Computed values

r2SCAN gives MgB2N2 (R-3m, no. 166) a net moment of 0.0 μB/atom. r2SCAN gives Zn3InGaO6 (R3m, no. 160) a net moment of 0.0 μB/atom.